a single Cr adatom on Mo(110) by RPBE (remark: the same calculation in r2SCAN+rVV10 missed its lab check on barriers; functionals disagree on its spin) => hopping diffusion barrier in the easiest direction 0.323 eV
single Co adatom on Rh(1 ML, pseudomorphic)/Ru(0001) by RPBE (remark: not checked against measurements; the added element's arrangement is assumed) => hopping diffusion barrier in the easiest direction 0.166 eV
single Pt adatom supported on a MoS2 monolayer sheet by r2SCAN+rVV10 (remark: this method missed its lab check on barriers) => hopping diffusion barrier in the easiest direction 0.653 eV
one Mo adatom on 0.25 ML Cl/Cu(111) by DFT (PBEsol) (remark: not checked against measurements; the adatom is metastable, as it's lower once it enters or rearranges the surface; it may sink or react before it hops; functionals disagree on its spin; the added element's arrangement is assumed) => hopping diffusion barrier in the easiest direction 0.347 eV